DFT results

bare (0001) β-Si<sub>3</sub>N<sub>4</sub>, N atom (in C10H29N5Ta; bonded to 2 C and Ta; N-C 1.45 to 1.46 Å, N-Ta 1.99 Å) of reacted Ta(NMe2)5 (split into C8H23N4Ta (on N and Si), H (on N) and C2H6N (on Si)), coverage 0.67 per nm² by PBEsol ΔSCF on r2SCAN+rVV10 geometries (remark: its lab check passed, but had no case like this; the surface is metastable, as it has a lower form; other products may be lower) → E<sub>B</sub>(N 1s) (adsorbate-free surface E<sub>vac</sub> = 0, calibrated to one experimental line) 404.58 eV, XPS chemical shift of N 1s from the substrate component 1.77 eV
hydroxylated m-HfO<sub>2</sub>(-111) with terminal and bridging OH coverages of 2.3 and 2.3 nm⁻², N atom (bonded to C and Mo; one of 2 alike) of intact adsorbed Mo(NtBu)2(NMe2)2, coverage 0.57 per nm² by r2SCAN ΔSCF on r2SCAN+rVV10 geometries (remark: its lab check passed, but had no case like this) → E<sub>B</sub>(N 1s) (adsorbate-free surface E<sub>vac</sub> = 0, calibrated to one experimental line) 402.08 eV
bare Cu(111), N atom (bonded to 2 C and Sn, and to Cu of the surface; one of 2 alike) of intact adsorbed Sn(NMe2)4, coverage 0.67 per nm² by r2SCAN ΔSCF on r2SCAN+rVV10 geometries (remark: its lab check passed, but had no case like this; partly dissociated, with a bond stretched by over 18%; at best metastable, as a reacted form is lower) → N 1s core-level binding energy (CLBE, Fermi-level reference, aligned to one measured peak) 397.16 eV
hydroxylated wurtzite ZnO(0001) (5.6 bridging OH/nm²), N atom (bonded to 2 C and Hf; one of 2 alike) of intact adsorbed HfCp(NMe2)3, coverage 0.92 per nm² by r2SCAN ΔSCF on r2SCAN+rVV10 geometries (remark: its lab check passed, but had no case like this; the slab has an unscreened polarization field; partly dissociated, with a bond stretched by over 18%; the slab's own field lowers the top's lines by roughly 0.2 eV against the substrate's; a bond of the surface opens) → E<sub>B</sub>(N 1s) (adsorbate-free surface E<sub>vac</sub> = 0, calibrated to one experimental line) 399.89 eV
Ta<sub>2</sub>O<sub>5</sub> (amorphous, 4.7 surface OH per nm²), N atom (in C9H24N3Zr; bonded to 2 C and Zr; N-C 1.45 to 1.46 Å, N-Zr 2.07 Å) of the adsorbed product of the step O-H* + Zr(NEtMe)4 → O-Zr(NEtMe)3* + HNEtMe, coverage 0.79 per nm² by r2SCAN ΔSCF on r2SCAN+rVV10 geometries (remark: its lab check passed, but had no case like this; one small patch, and a learned potential made the glass; the surface is metastable, as it has a lower form; the product may have lower forms) → E<sub>B</sub>(N 1s) (adsorbate-free surface E<sub>vac</sub> = 0, calibrated to one experimental line) 401.97 eV
O-enriched TiN(001)/monoclinic HfO<sub>2</sub>(010)/TiN(001) heterostructure (O excess of 7.5 nm⁻²), N atom (bonded to 4 Ti at 1.97 to 2.21 Å; 2.4 Å from the defect's centre; 0.5 Å into the electrode from the electrode's outer plane) at interstitial F (0.6 Å outside the electrode's outer plane) in a stack by r2SCAN ΔSCF (remark: atoms' shifts narrowly missed their lab check; one small model of the interface; includes a wider rearrangement of the stack; atoms move off their sites) → N 1s XPS peak position in binding energy (E<sub>F</sub> = 0, calibrated to one measured peak) 395.55 eV, ΔE<sub>B</sub>(N 1s) relative to the electrode-interior average without the defect -1.52 eV
bare Ge(100), with buckled dimers (p(2×2)), N atom (bonded to 2 C and Si) of intact adsorbed SiH(NMe2)3, coverage 0.78 per nm² by HSE06 ΔSCF on r2SCAN+rVV10 geometries (remark: its lab check passed, but had no case like this) → E<sub>B</sub>(N 1s) (adsorbate-free surface E<sub>vac</sub> = 0, calibrated to one experimental line) 404.81 eV
Ru(0001), with a full layer of H in fcc hollows, N atom (in C8H23N2Si; bonded to H, 2 C and Si) of reacted SiH2(NEt2)2 (turned into C8H23N2Si (with H from the slab, on Ru)), coverage 0.63 per nm² by PBEsol ΔSCF on r2SCAN+rVV10 geometries (remark: its lab check passed, but had no case like this; other products may be lower) → N 1s core-level binding energy (CLBE, Fermi-level reference, aligned to one measured peak) 400.87 eV
bare (010) β-Ga<sub>2</sub>O<sub>3</sub>, N atom (in C4H12N2Si; bonded to 2 C and Si, and to Ga of the surface) of reacted SiH(NMe2)3 (split into C4H12N2Si (on Ga and O), H (on Ga) and C2H6N (on Ga)), coverage 0.73 per nm² by PBEsol ΔSCF on r2SCAN+rVV10 geometries (remark: its lab check passed, but had no case like this; the surface is metastable, as it has a lower form; other products may be lower) → E<sub>B</sub>(N 1s) (adsorbate-free surface E<sub>vac</sub> = 0, calibrated to one experimental line) 405.73 eV
N-incorporated SiO<sub>2</sub> on the polar surfaces of 4H-SiC, N atom (bonded to 1 H at 1.03 Å and 3 Si at 1.86 to 1.96 Å; bonded to the added H; 1.2 Å into the amorphous SiO2 from the interface at the Si face (0001) of 4H-SiC) at interstitial H (charge +1; 1.4 Å into the amorphous SiO2 from the interface at the Si face (0001) of 4H-SiC) in a stack by r2SCAN ΔSCF on HSE06 geometries (remark: atoms' shifts narrowly missed their lab check; one small model of the interface) → N 1s CEBE (zero at E<sub>V</sub> of 4H-SiC, scale calibrated to one measured line) 399.20 eV
(101) face of alpha-cristobalite SiO<sub>2</sub> carrying 4.9 hydroxyls per square nanometre as single silanols, N atom (bonded to 2 C and Mg; accepting an H bond from O; one of 4 alike) of intact adsorbed bis(N,N'-diisopropylacetamidinato)magnesium, coverage 0.61 per nm² by r2SCAN ΔSCF on r2SCAN+rVV10 geometries (remark: its lab check passed, but had no case like this; at best metastable, as a reacted form is lower) → E<sub>B</sub>(N 1s) (adsorbate-free surface E<sub>vac</sub> = 0, calibrated to one experimental line) 403.07 eV
m-phase HfO<sub>2</sub>(001) contacted on both sides by TaN(001), N atom (bonded to 5 Ta at 2.07 to 2.70 Å; 3.2 Å from the defect's centre; in the electrode's outer plane) at C on O's site (2.2 Å into the monoclinic HfO2(001) from the electrode's outer plane) in a stack by PBEsol ΔSCF on r2SCAN geometries (remark: atoms' shifts narrowly missed their lab check; one small model of the interface; the stack has a lower, rebuilt form) → N 1s XPS peak position in binding energy (E<sub>F</sub> = 0, calibrated to one measured peak) 397.58 eV, ΔE<sub>B</sub>(N 1s) relative to the electrode-interior average without the defect -0.43 eV, N 1s initial-state shift with respect to the average binding energy in the electrode interior of the defect-free stack -0.39 eV, N 1s CLS, final-state part (ref. electrode interior mean, no defect) -0.04 eV
distorted, bare (100) slab of cubic TaN, N atom (bonded to 2 C and Hf, and to Ta of the surface; N-C 1.47 to 1.49 Å, N-Hf 2.28 Å, N-surface Ta 2.32 Å; one of 2 alike) of intact adsorbed Hf(NEtMe)4, coverage 0.65 per nm² by r2SCAN ΔSCF on r2SCAN+rVV10 geometries (remark: its lab check passed, but had no case like this; the thin slab distorts; the surface is metastable, as it has a lower form; the slab is probably too thin, so it may be 0.4 eV off; the hole is probably overscreened in this small cell) → N 1s core-level binding energy (CLBE, Fermi-level reference, aligned to one measured peak) 399.21 eV, XPS chemical shift of N 1s from the substrate component 0.79 eV, core-hole screening contribution to the N 1s BE shift relative to the substrate signal 1.20 eV
hydroxylated m-ZrO<sub>2</sub>(-111) slab with 4.5 bridge-bonded OH per nm² of surface, N atom (bonded to 2 C and Sn, and to Zr of the surface; one of 2 alike) of intact adsorbed Sn(NMe2)4, coverage 0.75 per nm² by r2SCAN ΔSCF on r2SCAN+rVV10 geometries (remark: its lab check passed, but had no case like this; a bond of the surface opens) → E<sub>B</sub>(N 1s) (adsorbate-free surface E<sub>vac</sub> = 0, calibrated to one experimental line) 402.91 eV
bare (100) face of TiN, N atom (in C4H13N2Si; bonded to 2 C and Si, and to Ti of the surface) of the adsorbed product of the step SiH(NMe2)3 → SiH(NMe2)2* + NMe2*, coverage 0.86 per nm² by PBEsol ΔSCF on r2SCAN+rVV10 geometries (remark: its lab check passed, but had no case like this; the program warned about the relaxation's electronic state; the product may have lower forms; the hole is probably overscreened in this small cell) → N 1s core-level binding energy (CLBE, Fermi-level reference, aligned to one measured peak) 399.34 eV, XPS chemical shift of N 1s from the substrate component 1.90 eV
bare NiSi (010) substrate (Pnma axes, b < a, c), N atom (bonded to 2 C and Zr) of intact adsorbed ZrCp(NMe2)3, coverage 0.44 per nm² by PBEsol ΔSCF on r2SCAN+rVV10 geometries (remark: its lab check passed, but had no case like this; the thin slab distorts; the surface is metastable, as it has a lower form; partly dissociated, with a bond stretched by over 18%) → N 1s core-level binding energy (CLBE, Fermi-level reference, aligned to one measured peak) 398.20 eV
(110) surface of molybdenum with a 2×1 superstructure of oxygen in threefold hollows at half-monolayer coverage, N atom (in C9H24HfN3; bonded to 2 C and Hf, and to Mo of the surface) of reacted Hf(NEtMe)4 (split into C9H24HfN3 (on Mo and O) and C3H8N (on Mo)), coverage 0.55 per nm² by PBEsol ΔSCF on r2SCAN+rVV10 geometries (remark: its lab check passed, but had no case like this; other products may be lower) → N 1s core-level binding energy (CLBE, Fermi-level reference, aligned to one measured peak) 398.26 eV
bare Si(100) slab with p(2×2) dimer buckling, N atom (in C4H10N; bonded to 2 C, and to Si of the surface) of reacted SiH2(NEt2)2 (split into C4H12NSi (on Si) and C4H10N (on Si)), coverage 0.42 per nm² by r2SCAN ΔSCF on r2SCAN+rVV10 geometries (remark: its lab check passed, but had no case like this; other products may be lower) → E<sub>B</sub>(N 1s) (adsorbate-free surface E<sub>vac</sub> = 0, calibrated to one experimental line) 402.86 eV
bare (10-10) face of AlN, surface N atom (bonded to 3 Al, and to Si of the adsorbate; 0.2 Å above the adsorbate-free surface's top heavy atom; one of 2 alike) beside reacted Si2Cl6 (split into Cl4Si2 (on Al and N) and 2 × Cl (on Al)), coverage 1.08 per nm² by r2SCAN ΔSCF on r2SCAN+rVV10 geometries (remark: its lab check passed, but had no case like this; other products may be lower) → E<sub>B</sub>(N 1s) (adsorbate-free surface E<sub>vac</sub> = 0, calibrated to one experimental line) 402.71 eV, XPS chemical shift of N 1s from the substrate component 1.61 eV, ΔBE_initial(N 1s) vs. substrate peak 1.55 eV, core-hole screening contribution to the N 1s BE shift relative to the substrate signal 0.06 eV
bare GaN(10-10), surface N atom (bonded to 3 Ga, and to Ga of the adsorbate; level with the adsorbate-free surface's top heavy atom; one of 2 alike) beside reacted GaMe3 (split into CH3Ga (on Ga and N) and 2 × CH3 (on Ga)), coverage 1.01 per nm² by r2SCAN ΔSCF on r2SCAN+rVV10 geometries (remark: its lab check passed, but had no case like this; other products may be lower) → E<sub>B</sub>(N 1s) (adsorbate-free surface E<sub>vac</sub> = 0, calibrated to one experimental line) 401.73 eV, XPS chemical shift of N 1s from the substrate component -0.06 eV, ΔBE_initial(N 1s) vs. substrate peak -0.09 eV, core-hole screening contribution to the N 1s BE shift relative to the substrate signal 0.03 eV